Calculated properties

PBE run on V3GeSe8, sheet, isotropic in-plane strain of +4.8% finished: net magnetization = 0.1 Bohr magnetons per atom
MACE-MPA-0 (machine-learned potential) run on In3GaN4 [P63mc] finished: relative energy E_rel (reference: Pm structure) = -15.92 meV atom⁻¹